amorphous SiO2 with 4.1 OH per nm², reaction Mo(CO)6 → Mo(CO)5* + CO at a full inhibitor layer of (dimethylamino)dimethyl(octyl)silane (bound by SiMe2(nOct)(NMe2) + H* → SiC10H23* + C2H7N; 2.8 per nm²), less one molecule per cell,, 1.45 nm² cell, gas at 10 Pa
functional: transition-state theory on ωB97M-V//r2SCAN+rVV10
remark: not checked against measurements; one patch of a glass that a learned potential made; the reference layer relaxed to a lower form; the slab has a lower form; with estimated vibrations
base-10 logarithm of the per-site net rate in s⁻¹ at 150 °C, assuming no competing reactions: -12.3
base-10 logarithm of the per-site net rate in s⁻¹ at 250 °C, assuming no competing reactions: -10.1
base-10 logarithm of the per-site net rate in s⁻¹ at 350 °C, assuming no competing reactions: -8.5

bare W(110) surface, reaction [C6H5FN]* + HfCl4 → Cl* + [C6H5FN]HfCl3* at a full inhibitor layer of FC6H4NH2 (bound by FC6H4NH2 → C6H5NF* + ½ H2; 2.7 per nm²), in-plane cell area 1.48 nm², pressure of the gas 10 Pa
functional: transition-state theory on rev-vdW-DF2//r2SCAN+rVV10
remark: not checked against measurements; an unconfirmed saddle; other bonds change too; the product can fall back, so it assumes a further step that takes 1 s; the true top may be higher; with estimated vibrations
base-10 logarithm of the per-site net rate in s⁻¹ at 150 °C, assuming no competing reactions: 4.2

a-HfO2 (6.7 OH/nm²), reaction Hf(NEtMe)4 → HfC12H32N4(H)* (in which the surface's O-H bond parts, with what it took from the surface in brackets; Hf(NEtMe)4 = tetrakis(ethylmethylamido)hafnium) at a full inhibitor layer of trimethoxy(propyl)silane (bound by Si(nPr)(OMe)3 + H* → SiC5H13O2* + CH4O; 2.5 per nm²), in-plane cell area 1.19 nm², pressure of the gas 10 Pa
functional: transition-state theory on rev-vdW-DF2//r2SCAN+rVV10
remark: not checked against measurements; an unconfirmed saddle; one patch of a glass that a learned potential made; other bonds change too; the product can fall back, so it assumes a further step that takes 1 s; with estimated vibrations
base-10 logarithm of the per-site net rate in s⁻¹ at 250 °C, assuming no competing reactions: -23.8
base-10 logarithm of the per-site net rate in s⁻¹ at 350 °C, assuming no competing reactions: -22.9

TiN (100), bare, reaction Ru(chd)(CO)3 → Ru(chd)(CO)2* + CO* (Ru(chd)(CO)3 = tricarbonyl(1,3-cyclohexadiene)ruthenium) at a full inhibitor layer of 3-hexyne (bound by hexyne → C6H9* + ½ H2; 2.8 per nm²), less one molecule per cell,, in-plane cell area 1.78 nm², pressure of the gas 10 Pa
functional: transition-state theory on r2SCAN+rVV10
remark: not checked against measurements; from a constrained structure, not a true saddle; the product can fall back, so it assumes a further step that takes 1 s; with estimated vibrations
base-10 logarithm of the per-site net rate in s⁻¹ at 150 °C, assuming no competing reactions: -12.8
base-10 logarithm of the per-site net rate in s⁻¹ at 250 °C, assuming no competing reactions: -13.3
base-10 logarithm of the per-site net rate in s⁻¹ at 350 °C, assuming no competing reactions: -13.6

bare Cu(111) surface, reaction TiI4 → TiI3* + I* at a full inhibitor layer of aniline (bound by aniline → C6H6N* + ½ H2; 5.4 per nm²), in-plane cell area 1.48 nm², pressure of the gas 10 Pa
functional: transition-state theory on optB88-vdW//r2SCAN+rVV10
remark: not checked against measurements; from a constrained structure, not a true saddle; its electronic state is in doubt; the final products' energy is unknown; with estimated vibrations
base-10 logarithm of the per-site net rate in s⁻¹ at 250 °C, assuming no competing reactions: -36.3
base-10 logarithm of the per-site net rate in s⁻¹ at 400 °C, assuming no competing reactions: -28.4
base-10 logarithm of the per-site net rate in s⁻¹ at 550 °C, assuming no competing reactions: -23.3